Calculated properties

- niobium phosphide in I4$_1$md, free-standing 0.66 nm thick (112) film, thickness: 6 atomic layers, termination: asymmetric (Nb on top), adsorbate: O (ordered, top side only), coverage: 3.4 atoms/nm²: DFT-r2SCAN relaxed interlayer spacing (layers 1 and 2 from the top) 0.325 Å, relaxed interlayer spacing (layers 2 and 3 from the top) 1.879 Å, relaxed interlayer spacing (layers 3 and 4 from the top) 0.346 Å
- tantalum arsenide in I4$_1$md, free-standing 4.1 nm thick (001) film, 28 atomic planes, top and bottom surfaces differ, upper one terminated by Ta: DFT-r2SCAN (remark: the relaxation wasn't fully converged; magnetic here, unlike the bulk, perhaps spuriously) relaxed interlayer spacing (layers 1 and 2 from the top) 0.730 Å, relaxed interlayer spacing (layers 2 and 3 from the top) 2.004 Å, relaxed interlayer spacing (layers 3 and 4 from the top) 0.976 Å
- Ru2Al3 in I4/mmm, free-standing 0.36 nm thick (101) film, 6 atomic layers, both faces Al-terminated and cut 0.58 Å above the next Al layer: DFT-r2SCAN (remark: partly reconstructed from the ideal cut) relaxed interlayer spacing (layers 1 and 2 from the top) 0.247 Å, relaxed interlayer spacing (layers 2 and 3 from the top) 1.256 Å, relaxed interlayer spacing (layers 3 and 4 from the top, negative as they have swapped) -0.540 Å
- Al$_3$Os$_2$ in I4/mmm, free-standing 1.32 nm thick (110) film, 6-layer slab: DFT-r2SCAN relaxed interlayer spacing (layers 1 and 2 from the top) 2.205 Å, relaxed interlayer spacing (layers 2 and 3 from the top) 2.187 Å, relaxed interlayer spacing (layers 3 and 4 from the top) 2.201 Å
- copper in Fm$\bar{3}$m, free-standing 1.24 nm thick (111) film, 6 atomic layers thick, top surface covered by an ordered chlorine overlayer at 9 atoms nm⁻²: DFT-r2SCAN relaxed interlayer spacing (layers 1 and 2 from the top) 2.040 Å, relaxed interlayer spacing (layers 2 and 3 from the top) 2.076 Å, relaxed interlayer spacing (layers 3 and 4 from the top) 2.075 Å